Calculated properties

crystal & symmetry & system & functional & remark & result \\
\hline
ordered Ga$_{0.5}$Al$_{0.5}$P(001) slab & P$\bar{4}$m2, No. 115 & terminated by a half layer of Ga over P, from the bulk band edges & HSE & - & CBM depth below vacuum 3.3 eV \\
Y$_{0.9}$La$_{0.1}$NbO$_4$ & C2/c, No. 15 & random substitutional alloy & r²SCAN & - & formation energy per atom -3.5 eV/atom \\
Sr$_2$Rh$_5$B$_4$(001) slab & Fmmm, No. 69 & terminated by a half layer of Rh over Sr & r²SCAN & - & outward relaxation of surface Rh atoms relative to the slab center -0.14 Å \\
α-quartz SiO$_2$ & - & boron on the silicon site & r2SCAN with HSE06 band edges & further charges may be stable & (0/-1) defect level above the top of the valence band 2.92 eV; (0/-1) defect level below the bottom of the conduction band 4.86 eV \\
zinc blende GaP & F$\bar{4}$3m, No. 216 & complex of tellurium on the phosphorus site and a phosphorus monovacancy & HSE & Te_P–v_P can rearrange into a lower defect & total magnetisation (charge state +2) 0 μ_B; total magnetisation (charge state 0) 0 μ_B \\
Dy$_2$Co(SO$_4$)$_2$(TeO$_3$)$_2$(010) slab & P$\bar{1}$, No. 2 & terminated by O over O and OTe & r2SCAN+U & 4f levels left out & directionally averaged tensile surface stress 0.4 N/m \\
Mo1.5Cr1.5Ge & Pm-3n & random alloy & r²SCAN & - & mixing energy 41.2 meV/atom; enthalpic interaction parameter 0.220 eV per shared site; net magnetic spin moment μ$_{spin}$ 0.00 μB per atom; ρ$_{calc}$ 8.75 g/cm3; volume expansion relative to Vegard's rule 0.8 % \\
AuSc$_3$O$_6$(100) slab & P$\bar{1}$, No. 2 & terminated by O over Sc, from the bulk band edges & HSE & - & IP 6.5 eV \\
ordered AgCd$_{0.5}$Zn$_{1.5}$GaS$_4$(010) slab & P1, No. 1 & terminated by Zn$_2$S over S, from the bulk band edges & HSE & - & CBM depth below vacuum 4.1 eV \\
alpha′-FeCo & - & interchange of one Co atom and one Fe atom, charge: 0 & r²SCAN & - & defect formation energy E$_{form}$ of a closely spaced antisite pair 0.73 eV \\
LaNiZn(10$\bar{1}$0) slab & P$\bar{6}$2m, No. 189 & terminated by a half layer of Zn over Ni and, on the other side, terminated by a half layer of Zn over LaNiZn & r²SCAN & - & mean specific surface energy 1.08 J m⁻²; mean direction-averaged surface stress (tensile positive) 0.6 N/m \\
(001)-oriented tetragonal NdRh₂Si₂ surface & I4/mmm & half a layer of Nd termination above Si & r²SCAN & - & outward relaxation of surface Nd atoms relative to the slab center -0.28 Å \\
CeB$_2$C(0001) slab & R$\bar{3}$m, No. 166 & terminated by Ce over Ce and B$_6$C$_3$ and, on the other side, terminated by Ce over B$_6$C$_3$ & r²SCAN & - & mean specific surface energy 1.68 J m⁻²; mean direction-averaged surface stress (tensile positive) 0.8 N/m \\
LaTaO4 & Cmc21 & (110) surface, ending in O over La, from the bulk band edges & r²SCAN & - & CBM depth below vacuum 2.1 eV \\
Zr$_3$Ga$_2$(110) slab & P4/mbm, No. 127 & terminated by a half layer of Zr over Zr & r²SCAN & - & vacuum work function 3.2 eV \\
InSiP$_3$ & Pnma, No. 62 & hydrogen at an interstitial site, under the most favorable growth conditions for the defect & r2SCAN with HSE06 band edges & - & ΔE$_f$(q = +1) with the Fermi energy at the VBM 1.22 eV; ΔE$_f$(q = -1) with the Fermi energy at the VBM 1.85 eV \\